bare TiN(100), reaction Hf(NMe2)4 → C8H23HfN4* + H* (by C-H scission, on the surface's metal atoms; Hf(NMe2)4 = tetrakis(dimethylamido)hafnium) at a full inhibitor layer of pyridine (bound by pyridine → C5H4N* + ½ H2; 4.5 per nm²), less one molecule per cell,, 1.78 nm² cell, gas at 10 Pa
functional: transition-state theory on rev-vdW-DF2//r2SCAN+rVV10
remark: not checked against measurements; a higher saddle may lie on the way; its electronic state is in doubt; with estimated vibrations
kB T² d ln k/dT for the reaction from the adsorbed state at 250 °C: 2.36 eV
log10 of the first-order rate constant for reaction of the adsorbed species, in s⁻¹, at 250 °C: -15.0